First-principles data

Q: What does HSE06 give for F incorporated on the N sublattice (FN) in hexagonal GaN (charge-neutral defect, F relaxed from the lattice site to an interstitial-like position next to a vacancy) (remark: rough, as an atom is too loosely held to be harmonic)?
A: The minimum principal value of the onsite force-constant tensor Φ_ii of the fluorine atom is 2.7 eV/Å², the on-site force constant of F along the intermediate principal axis is 7.0 eV/Å² and the largest eigenvalue of the on-site force-constant matrix of F is 12.9 eV/Å².

Task: estimate the RPBE ΔSCF on r2SCAN+rVV10 geometries result for an N atom (bonded to 2 C) of intact adsorbed 1,2,4-triazole on O-precovered Ru(0001) (0.25 ML, hcp sites, 2×2) (areal coverage of 0.99 per square nanometer) (remark: not checked against measurements).
Answer: core-level N 1s binding-energy shift (relative to N bonded to 2 C in gaseous triazole, after adding the adsorbate-free surface's work function) -1.09 eV

Task: estimate the LAK result for Ni₂TaAl (space group No. 225) (remark: not checked against measurements; the lattice has imaginary phonons at 295 K in one or more functionals).
Answer: G/A (ballistic) across (001) 0.581 ×10¹⁵ S/m², G/A (ballistic) across (110) 0.614 ×10¹⁵ S/m², G/A (ballistic) across (111) 0.646 ×10¹⁵ S/m² and ⟨G/A⟩ in the ballistic limit, averaged over all plane normals 0.619 ×10¹⁵ S/m²

Q: What does detailed balance with unit sticking on r2SCAN+rVV10//rev-vdW-DF2 give for H2O adsorbed on Co/Si-terminated CoSi2(110) (remark: the same calculation in rev-vdW-DF2 missed its lab check on binding energies)?
A: The log10(k_d/s⁻¹) for desorption at 200 °C is 8.8, the log10(k_d/s⁻¹) for desorption at 300 °C is 9.7 and the log10(k_d/s⁻¹) for desorption at 400 °C is 10.4.

Task: estimate the B2GP-PLYP-D3(BJ)//ωB97X-D3(BJ) result for the dissociative attachment of a free electron to RhOCl (gas phase, products RhO⁻ and Cl) (remark: not checked against measurements).
Answer: thermochemical threshold E_th(0 K) 1.81 eV

Task: estimate the r2SCAN+rVV10 result for an Au(110) substrate with a pseudomorphic Co coating (remark: this method missed its lab check on wetting; two layers have merged into one denser, buckled layer; includes a change of the substrate itself; a form with a torn or sheared substrate is lower; the reference is hcp Co, though this method puts fcc lower).
Answer: energy cost per atom of growing monolayer 2 from strain-free bulk metal 0.90 eV

Task: estimate the LDA result for AlN:Sc (33.3 cat%), layered hexagonal structure with the layers fixed flat (zero external stress, random alloy modelled by one Al₃₂Sc₁₆N₄₈ SQS).
Answer: unit-cell parameter a 3.407 Å and c 4.230 Å

Q: What does ωB97M-V//ωB97X-D3(BJ) give for the gas-phase ion-pair formation e⁻ + GeCl3(OiPr) → GeCl2(OiPr)⁺ + Cl⁻ + e⁻ (remark: not checked against measurements)?
A: The thermochemical threshold E_th(0 K) is 8.12 eV.

Q: What does r2SCAN-D4//ωB97X-D3(BJ) give for the electron-induced heterolytic cleavage ZnFBr → ZnBr⁺ + F⁻ in the gas phase (remark: not checked against measurements)?
A: The thermochemical threshold E_th(0 K) is 10.68 eV.

Task: estimate the PBEsol result for rock salt AlN (stress-free) (remark: the same calculation in r2SCAN+rVV10 missed its lab check).
Answer: energy referenced to the wurtzite polymorph 208.7 meV per formula unit

Task: estimate the r2SCAN+rVV10//rev-vdW-DF2 result for the reaction Ir(MeCp)(cod)* + O* → Ir(cyclo[CCH2CH2CHCHCH2CH2CH])(MeCp)* + OH* on Ir(111) (cod: 1,5-cyclooctadiene) (remark: this method puts whole depositions too far uphill).
Answer: ΔE_r (each adsorbed species calculated separately) -2.71 eV

Task: estimate the PBEsol result for the polar Pca2₁ phase of Hf₀.₅Zr₀.₅O₂ with 6.25 cat.% V and N on 3.12% of anion sites (zero external stress, one special quasi-random Hf₁₅Zr₁₅V₂O₆₂N₂ cell, domain-wall-free switching with interchange of the spacer and polar layers) (remark: the same calculation in r2SCAN+rVV10 missed its lab check; another path to the same state is lower; real films switch at far lower fields).
Answer: E_c,int from the path's maximum slope, forward direction 11.8 MV/cm and intrinsic coercive field from the maximum slope of the switching path, backward 10.7 MV/cm

Task: estimate the r2SCAN+rVV10 result for the band of the twist of SiH2 bonded to two Si (2 modes per cell) at the reacting site before the step H* + H* → H2(g) (with both atoms from the first of two neighbouring top atoms that aren't dimerised (SiH-H and SiH-H); each site atom also has an outer H) on H-capped (001) face of silicon with 2×1 periodicity (2.4 nm² supercell).
Answer: ω_harm (lowest mode of the band) 602 cm⁻¹ and upper end of the band's harmonic frequency range 606 cm⁻¹

Task: estimate the optB88-vdW//rev-vdW-DF2 result for AlH2Cp adsorbed on Al-terminated RuAl(100) (remark: the same calculation in rev-vdW-DF2 missed its lab check on binding energies).
Answer: ΔG of adsorption at 200 °C and a pressure of 10 Pa, harmonic adsorbate model -1.08 eV, ΔG of adsorption at 300 °C and a pressure of 10 Pa, harmonic adsorbate model -0.80 eV and ΔG of adsorption at 400 °C and a pressure of 10 Pa, harmonic adsorbate model -0.52 eV

Task: estimate the transition-state theory on r2SCAN+rVV10 result for dicarbonyl(methylcyclopentadienyl)(nitrosyl)molybdenum adsorbed on a full inhibitor layer of acetylacetone (enol) (bound by Hacac + OH* → C5H7O2* + H2O; 3.6 per nm²), less one molecule per cell, on amorphous Al2O3 with 7.2 OH per nm² (1.11 nm² cell, gas at 10 Pa) (remark: not checked against measurements; one patch of a glass that a learned potential made; the slab has a lower form; with estimated vibrations).
Answer: common logarithm of the fraction of sites occupied by the intact molecule at equilibrium at 250 °C, disregarding reactions -8.4

Task: estimate the ωB97M-V//ωB97X-D3(BJ) result for the gas-phase dissociation SnMe2F⁻ → SnMe2 + F⁻ (remark: not checked against measurements).
Answer: ΔE_diss(0 K) 2.81 eV

Task: estimate the r2SCAN+rVV10//rev-vdW-DF2 result for CNH(a) → CN(a) + H(a) on the Si-terminated (112) face of the tetragonal polymorph of MoSi₂ (remark: the same calculation in rev-vdW-DF2 missed its lab check).
Answer: transition-state energy relative to the adsorbed reactant 1.30 eV

Q: What does PBE0-D3(BJ)/SMD//B3LYP-D4 with no outer waters give for the aqueous conversion of [Ga(CH3N5)(OH)2(H2O)3]⁺ (octahedral, singlet, ligand bound by 1 ring N, protonated at ring N) to [Ga(CH3N5)(OH)2(H2O)2]⁺ (trigonal bipyramidal, singlet, ligand bound by 1 ring N, protonated at ring N) (balanced by liquid water; ligand, in any protonation state: 5-aminotetrazolate) (remark: not checked against measurements)?
A: The standard-state Gibbs free energy change (25 °C) is -16.3 kJ/mol.

Q: What does transition-state theory on rev-vdW-DF2//r2SCAN+rVV10 give for the reaction O-H* + Mo(C6H6)2 → O-Mo(C6H6)(C6H6·H)* on a-HfO₂ (6.7 OH/nm²) (in-plane cell area 1.19 nm², pressure of the gas 10 Pa) (remark: this method missed its lab check on sticking probabilities; a lower path may exist; a structure isn't fully relaxed; one patch of a glass that a learned potential made; the product can fall back, so it assumes a further step that takes 1 s; with estimated vibrations)?
A: The log10 of the site-normalized net reaction rate in s⁻¹ at 150 °C, with competing channels neglected is -13.2, the log10 of the site-normalized net reaction rate in s⁻¹ at 250 °C, with competing channels neglected is -13.1, the log10 of the site-normalized net reaction rate in s⁻¹ at 350 °C, with competing channels neglected is -13.1 and the log10 of the site-normalized net reaction rate in s⁻¹ at 450 °C, with competing channels neglected is -13.1.

Q: What does r2SCAN+rVV10 give for polar orthorhombic ZrO₂ (space group Pca2_1) with 3.12% of the cations replaced by Y and 3.12% by Nb (fully relaxed, one Zr₃₀YNbO₆₄ SQS, uniform switching through the tetragonal P4_2/nmc structure)?
A: The transition-state volume per cation is 34.08 Å3 and the calculated energy band gap (at the transition state) is 3.76 eV.

Task: estimate the r2SCAN+rVV10 result for orthorhombic antipolar ZrO₂ (space group No. 61, Pbca) containing ytterbium on 18.8% of its cation sites and charge-balancing oxygen vacancies on 4.69% of its O sites (zero external stress, random alloy modelled by one Zr₂₆Yb₆O₆₁ SQS) (remark: not checked against measurements; a more distorted form of the stress-free antipolar phase is lower).
Answer: short lattice constant of the pseudocubic cell 5.120 Å, middle pseudocubic lattice parameter 5.126 Å and longest edge of the pseudocubic cell 5.232 Å

Task: estimate the r2SCAN result for N on O's site in amorphous In-Ga-Zn oxide (In:Ga:Zn = 5:1:3) (at an O site originally bonded to Zn at 1.91 Å, Zn at 1.98 Å, In at 2.16 Å, In at 2.23 Å) (remark: a learned potential made the glass; not checked against measurements, and a related check on crystals missed; a single hole may be bound too weakly; one site in one model).
Answer: effective U parameter (correlation energy) -0.12 eV

Task: estimate the PBEsol result for pseudomorphic Nb on Mo(100) (remark: the same calculation in r2SCAN+rVV10 missed its lab check on wetting; the program warned about an electronic state).
Answer: mean adatom binding energy in the first ML, gas-phase atom reference (positive = bound) 8.19 eV

Q: What does ωB97M-V//ωB97X-D3(BJ) give for the gas-phase dissociation Al(nPr)Cl⁺ → AlCl⁺ + nPr (remark: not checked against measurements)?
A: The ΔE_diss(0 K) is 3.99 eV.

Q: What does rev-vdW-DF2 give for gaseous AlC7ClH17N, the monomer of Al2(tBu)2(NEtMe)2Cl2 (from the crystal with space group P-421c, 4 formula units per primitive cell)?
A: The permanent dipole moment is 2.25 D.

Task: estimate the r2SCAN-D4//ωB97X-D3(BJ) result for the product complex for the gas-phase protonolysis reaction RhCl₃ + HI → RhCl₂I + HCl (singlet state) (remark: not checked against measurements; a ground state's spin is unsure).
Answer: enthalpy relative to the separated reactants at 298 K -98.4 kJ/mol

Task: estimate the LAK on r2SCAN geometries result for an In atom (bonded to 6 O; to 5 O without the defect; 3.92 Å from the defect) at an O vacancy (charge +2; the missing O was bonded to 1 In and 3 Zn; nearest metals Zn at 2.0 Å, In at 2.2 Å, Zn at 2.4 Å, Zn at 2.7 Å and Zn at 3.3 Å) in amorphous InGaZnO₄ (remark: such values missed their lab check, which had only other elements; a learned potential made the glass; includes a lasting rearrangement of the glass).
Answer: quadrupole coupling constant C_Q of ¹¹⁵In 217 MHz

Q: What does PBE0-D3(BJ)//ωB97X-D3(BJ) give for the gas-phase dissociation SeEtF → SeEt + F (remark: not checked against measurements)?
A: The energy required to break the bond at T = 0 K is 3.40 eV.

Task: estimate the optB88-vdW//r2SCAN+rVV10 result for the reaction O-H* + Hf(MeCp)2Me(OMe) → O-Hf(MeCp)2Me* + MeOH (Hf(MeCp)2Me(OMe) = methoxo(methyl)bis(methylcyclopentadienyl)hafnium) at a full inhibitor layer of trimethoxy(propyl)silane (bound by Si(nPr)(OMe)3 + H* → SiC5H13O2* + CH4O; 2.8 per nm²) on amorphous SiO2 with 4.1 OH per nm² (1.45 nm² cell) (remark: not checked against measurements; from a constrained structure, not a true saddle; one patch of a glass that a learned potential made; the slab has a lower form).
Answer: TS energy relative to separated reactants 3.40 eV, energy barrier with respect to the adsorbed state 4.40 eV and ΔE‡ shift of the TS level by the inhibitor (inhibited − uninhibited, best site on each) 4.57 eV

Q: What does r2SCAN-D4/SMD//B3LYP-D4 with no outer waters give for the aqueous conversion of [Ag(C3H4N2)(H2O)2]⁺ (T-shaped, singlet, ligand bound by 1 ring N, protonated at ring N) to [Ag(C3H4N2)(H2O)]⁺ (linear, singlet, ligand bound by 1 ring N, protonated at ring N) (balanced by liquid water; ligand, in any protonation state: imidazole) (remark: not checked against measurements)?
A: The standard-state Gibbs free energy change (25 °C) is -6.3 kJ/mol.

Task: estimate the LAK ΔSCF on r2SCAN geometries result for amorphous In-Ga-Zn-O (In:Ga:Zn = 2:1:2) (no defects introduced) (remark: such values missed their lab check; a learned potential made the glass).
Answer: change in the mean binding-energy difference O 1s less Ga 2p (relative to crystalline β-Ga2O3, mean over 4 quenched samples) -0.33 eV, change in the mean binding-energy difference O 1s less Ga 2p (relative to crystalline β-Ga2O3, lowest of 4 quenched samples) -0.42 eV, change in the mean binding-energy difference O 1s less Ga 2p (relative to crystalline β-Ga2O3, highest of 4 quenched samples) -0.26 eV, sample-to-sample variation (1σ) of the shift in the average O 1s minus Ga 2p binding-energy separation for 4 quenched samples 0.08 eV, change in the mean binding-energy difference O 1s less In 3d (relative to crystalline In2O3, mean over 4 quenched samples) 0.05 eV and change in the mean binding-energy difference O 1s less In 3d (relative to crystalline In2O3, lowest of 4 quenched samples) -0.01 eV

Task: estimate the r2SCAN result for an O atom (neighbours Ga at 1.83 Å (which has 4 O), Ga at 1.93 Å (4 O), Ga at 2.02 Å (5 O); 2.38 Å from the defect) at an O vacancy (charge 0; the missing O was bonded to 4 Ga; nearest metals Ga at 1.4 Å, Ga at 2.0 Å, Ga at 2.1 Å, Ga at 2.2 Å and Ga at 3.4 Å) in amorphous Ga₂O₃ (remark: such values missed their lab check; a learned potential made the glass).
Answer: ¹⁷O quadrupolar coupling constant C_Q 6.38 MHz and electric field gradient asymmetry parameter 0.30